Computed values

Calculations on a Ga atom (bonded to 4 O; 2.43 Å from the defect) at interstitial H (charge -1; as a hydroxyl; nearest metals Ga at 2.4 Å, Zn at 2.5 Å, Zn at 2.6 Å, Zn at 2.6 Å and Ga at 2.7 Å) in a-GaZnO (Ga:Zn = 2:1) with r²SCAN (remark: such values missed their lab check; a learned potential made the glass; metals trap two of the electrons; includes a lasting rearrangement of the glass) yield a gallium-71 quadrupolar coupling C_Q of 12.2 MHz and an electric-field-gradient (EFG) asymmetry η of 0.85. Calculations on Si migration by the vacancy mechanism in TaN (P-62m) (on Ta's site, paired with a vacancy of Ta) with RPBE on r2SCAN geometries (remark: not checked against measurements; may not be converged with the cell's size) yield a binding energy of the solute–vacancy pair (positive values mean binding) of -0.04 eV. With r2SCAN ΔSCF on r2SCAN+rVV10 geometries, we obtain for a surface Hf atom (bonded to 6 O, and to Cl of the adsorbate; 1.0 Å below the adsorbate-free surface's top heavy atom) beside reacted TaCl5 (split into Cl4Ta (on Hf and O) and Cl (on Hf)) on bare monoclinic HfO2(001) (coverage 0.95 per nm²) (remark: its lab check passed, but had no case like this; the surface is metastable, as it has a lower form; its calibration, in a metal, may not carry over; other products may be lower; less sure for a transition metal in a compound) a Hf 4f7/2 binding energy (referenced to the vacuum level of the adsorbate-free surface, calibrated to one measured line) of 22.45 eV. Calculations on the C-F pair (CSi–FC) in 4H-silicon carbide (P6$_3$mc) (4H polytype, charge +2, spin 1/2, on the hexagonal site of Si and the quasi-cubic site of C, about Cs symmetry, nucleus: Si with 4 C at 1.88 to 1.93 Å, 3.03 Å from the atom with the most spin, mean of 2 alike) with r2SCAN on HSE06 geometries (remark: the isotropic part lacks core polarization) yield an A$_{iso}$(²⁹Si) of -31.8 MHz and a ²⁹Si anisotropic hyperfine parameter b (with A∥ = a + 2b) of -1.80 MHz. With DD-r2SCAN, we obtain for C replacing O (CO) in alpha-alumina (net magnetization 1 μB (q = +1), 2 μB (q = 0)) (remark: one charge is never the lowest (negative U)) a charge-state transition level (+1/0) referenced to the VBM of 3.70 eV and a charge-state transition level (+1/0) under the CBM of 6.45 eV. With PBEsol on HSE06 geometries, we obtain for an O vacancy with added H (charge +3; 1.4 Å into the amorphous SiO2 from the interface; nearest its centre are H at 0.0 Å, O at 1.0 Å and O at 1.7 Å) in a stack of orthorhombic Hf0.5Zr0.5O2(100) on amorphous SiO2 (remark: atoms' shifts narrowly missed their lab check; one small model of the interface; the alloy is an ordered stand-in; includes a wider rearrangement of the stack; atoms move off their sites; the passivant doesn't stay bonded at the defect) an initial-state O 1s binding energy shift due to the defect, for a single atom 1.0 Å from the defect centre of 2.66 eV, an initial-state O 1s binding energy shift due to the defect, for a single atom 1.7 Å from the defect centre of 1.18 eV, an initial-state Si 2p binding energy shift due to the defect, for a single atom 2.4 Å from the defect centre of 1.17 eV, an initial-state O 1s binding energy shift due to the defect, for a single atom 2.7 Å from the defect centre of 0.81 eV, an initial-state Si 2p BE shift due to the defect for the atom with the lower of 2 distinct values 2.7 Å from its center of 0.70 eV and a defect-induced Si 2p BE shift without final-state effects (one atom 2.7 Å from the defect center, higher signed value of the 2 site types there) of 0.91 eV. With r2SCAN+rVV10, we obtain for wurtzite AlN co-doped with In (8.33% of cation sites) and Lu (8.33% of cation sites) (stress-free, Al$_{40}$In$_4$Lu$_4$N$_{48}$ SQS supercell, one configuration) a mean Al charge state from Bader partitioning, positive for electron loss of 2.50 e. Calculations on Cl-doped 2H-MoSe$_2$ (P63/mmc) with 1% of Se sites substituted (3.2×10²⁰ cm⁻³) (bulk layered crystal, periodic neutral dopants, undoped r2SCAN+rVV10 lattice, site symmetry 3m, no SOC) with r2SCAN on r2SCAN+rVV10 geometries (remark: the same calculation in HSE06 missed its lab check; another form is close in energy, and other methods may prefer it) yield a theoretical change in E$_g$ on adding as many electrons to the undoped host in jellium of -0.001 eV. With ωB97X-D3(BJ), we obtain for the gas-phase ligand-exchange TS for InF3 + SiCl4 → InClF2 + SiCl3F (singlet-state reaction) an interatomic distance R(Si-F) of the incipient bond of 2.26 Å and a MBO(Si···F) for the bond being formed of 0.27. Calculations on an O atom (bonded to 3 Ga at 1.83 to 1.91 Å) in amorphous In-Ga oxide (In:Ga = 1:2) (defect-free, quenched sample 5) with r²SCAN (remark: such values missed their lab check; a learned potential made the glass) yield a ¹⁷O quadrupolar coupling constant C_Q of 4.81 MHz and an electric-field-gradient (EFG) asymmetry η of 0.69. With HISS, we obtain for near-interface H interstitial in HfSiO$_4$/Si(001) (0.2 Å into the amorphous HfSiO4 from interface 2, the lower (001) face of Si against HfSiO4, bonded to 1 O at charge +1, bonded to 1 Si at charge -1, Fermi level at the VBM of Si, against H2 molecules) (remark: one site in one model; its depth differs with its charge; not checked against measurements) an E$_f$ (q = +1) of -0.19 eV. With transition-state theory on HSE06-D3(BJ)//r2SCAN+rVV10, we obtain for the reaction Ge2H6(g) → Ge2H5* + H* (dissociative adsorption; Ge2H5 goes to the Ge adatom and H to the Ge rest atom) at an adatom and the nearest rest atom (bare Ge and bare Ge) on clean germanium (111) surface with a 2×2 array of adatoms (slab model with a 1.66 nm² lateral cell) (remark: r2SCAN+rVV10 missed its lab check on barriers; a lower path may exist) a log10 of the reaction rate per free site in s⁻¹ from the gas at 1 Torr and 300 °C of -2.1, a log10 of the reaction rate per free site in s⁻¹ from the gas at 1 Torr and 400 °C of -1.5, a log10 of the reaction rate per free site in s⁻¹ from the gas at 1 Torr and 500 °C of -1.0, a log10 k$_{ads}$→TS (k in s⁻¹) at 300 °C of 3.7, a log10 k$_{ads}$→TS (k in s⁻¹) at 400 °C of 5.0 and a log10 k$_{ads}$→TS (k in s⁻¹) at 500 °C of 5.9. Calculations on the Cl-transfer step from adsorbed Al(CH$_3$)Cl$_2$ to the Rh(100) surface, Al(CH$_3$)Cl$_2$* → Al(CH$_3$)Cl* + Cl* with rev-vdW-DF2 (remark: this method puts whole depositions too far uphill) yield an energy of reaction with all species adsorbed separately of -0.41 eV. Calculations on B replacing Nb (BNb) in ferroelectric lithium niobate with r²SCAN yield a Bader charge of the B atom in charge state +4 of 2.42 e, a Bader charge of the B atom in charge state +3 of 2.43 e and a Bader charge of the B atom in charge state -2 of 2.42 e. With r2SCAN on r2SCAN+rVV10 geometries, we obtain for intact adsorbed MeNH2 on hydroxylated α-cristobalite SiO$_2$(101) (single silanols, 4.9 OH/nm²) (coverage 0.61 × 10¹⁴ cm⁻²) a change in the vacuum energy level from the adsorbate-free to the adsorbate-covered surface of -0.41 eV. With ωB97M-V/SMD//B3LYP-D4, we obtain for the second intermediate in the aqueous cleavage of the Si-N bond of Si(OH)2F-NHSiH3 (a cluster model of silicon nitride) by HF with H3PO4 (3 further explicit waters, etchant at 1 mol/L, its parts already together, associative path; at this point: adduct) a WBI of the Si–N bond to the leaving group of 0.41, an IAO-derived charge of the silicon center of 1.89 e and a q$_{IAO}$(leaving N) of -0.93 e. Calculations on a Ga atom (bonded to 4 O at 1.82 to 1.92 Å) (the 2nd highest in coupling of 3 such) in a-GaZnO (Ga:Zn = 5:1) (quenched structure 6, no defects) with HSE06 on r2SCAN geometries (remark: such values missed their lab check; a learned potential made the glass) yield a gallium-71 quadrupolar coupling C_Q of -14.5 MHz. Calculations on gaseous YH(NMe2)2⁺ (doublet, cation of: bis(dimethylamido)hydridoyttrium) with ωB97X-D3(BJ) yield a zero-point energy correction of 4.539 eV. Calculations on an In atom (neighbours O at 2.13, 2.17, 2.27 and 2.34 Å; H at 1.84 and 1.87 Å; nearest metal In at 2.96 Å; 1.81 Å from the defect) at an O vacancy holding two H (charge 0; as two H on metals; the missing O was bonded to 2 In and 1 Ga; nearest metals In at 1.8 Å, In at 2.1 Å, Ga at 2.9 Å, In at 3.2 Å and In at 3.5 Å) in non-crystalline In–Ga–Zn oxide with [In]:[Ga]:[Zn] = 10:1:1 with HSE06 on r2SCAN geometries (remark: such values missed their lab check, which had only other elements; a learned potential made the glass) yield a C_Q(¹¹⁵In) of -248 MHz and an electric-field-gradient (EFG) asymmetry η of 0.23. Calculations on a W interstitial (W$_{i}$) in zirconium disilicide (Cmcm) with PBEsol on r2SCAN geometries (remark: not checked against measurements) yield a solution energy of W relative to bulk W of 2.20 eV. Calculations on the recoil ejection of AlBr from the surface of clean Al(111) + 1.2 Br/nm² (T = 0 K, supercell area 0.83 nm², outward normal recoil of the whole AlBr species, with its Al atom 2.37 Å deeper than the topmost atom and 6 Al–Al bonds to the surface) with r²SCAN (remark: this method missed its lab check on differences between elements' cohesive energies) yield a frozen-geometry removal energy E$_{rem}$ of neutral AlBr of 2.49 eV. Calculations on an O atom (bonded to 3 In and 1 Ga; 3.38 Å from the defect) at interstitial H (charge -1; as a hydroxyl; nearest metals Ga at 2.5 Å, In at 2.7 Å, In at 2.8 Å, In at 3.0 Å and Ga at 3.0 Å) in amorphous In-Ga-Zn oxide (In:Ga:Zn = 2:3:1) with r²SCAN (remark: such values missed their lab check; a learned potential made the glass; it may ionize in a larger cell; metals trap two of the electrons, and in HSE06 such forms are almost never as stable as charge +1) yield a ¹⁷O quadrupolar coupling constant C_Q of -3.40 MHz and an electric-field-gradient (EFG) asymmetry η of 0.63. Calculations on the N-Sr pair (NO–SrZr) in m-zirconia (C1-symmetric defect at the 3-fold O site, q = -1) with RPBE at r2SCAN's lattice yield a N–O bond length at the defect of 1.526 Å. With r2SCAN with HSE06 band edges, we obtain for a Pd interstitial (Pd$_{i}$) in tungsten trioxide (P2$_1$/c) (remark: a further charge may be stable; a lower state may be missing; a charge may not be stable) a lower limit of the stable charge states of 0.00 e.